We ran DFT (PBEsol) on monoclinic (P21/c) ZrO2 with Al on 3.12% of the cation sites and H on 1.56% of the anion sites (stress-free, one quasi-random Zr31AlO63H cell) and found that its mean static dielectric constant at fixed strain is 20.0, its ε_min^S (static, smallest principal value) is 16.5, its intermediate principal static κ at fixed strain is 21.0 and its largest principal static dielectric constant at fixed strain is 22.6.